Computed values

MnFe4Ni3 [C2] by MEAM (force field) => lowest optical phonon at the zone centre (negative if imaginary) 111.6 cm⁻¹
Co2Cu2Ni [P-1], P-1 order with 50% unlike pairs by r2SCAN meta-GGA => density of states within about 0.4 eV of the Fermi level 0.779 states/eV per atom, spin polarisation near the Fermi level -63.30 %, largest spin moment on one atom 1.967 μB, energy relative to the C2/m order -3.560 meV/atom
Fe2Co2Al7 [C2/m] by EAM (force field) => bulk modulus 87 GPa
FeNi3 [I4/mmm] by r2SCAN meta-GGA => energy of formation -0.1 eV per atom
Li₂Ta₂SeTe₃ [P3m1, no. 156] by DFT (PBEsol) => density 8.343 g/cm³, mean distance to the nearest neighbour 2.731 Å, lattice constant a 3.641 Å, lattice constant c 14.52 Å, mean distance from the Te site to its 6 nearest neighbours 2.824 Å
Co₇Ga [I4/mmm, no. 139] by rMS-RPBEl => density of states within about 0.2 eV of the Fermi level 0.628 states/eV per atom, spin polarisation near the Fermi level -45.20 %, largest spin moment on one atom 1.758 μB
Hf₄SnS₃Se₇ [P3m1, no. 156], ε_[1-100] = -1.6%, uniaxial by rev-vdW-DF2 => volume 24 Å³ per atom
KWOsO₆ [P312, no. 149] by LDA+U => largest spin moment on one atom 1.455 μB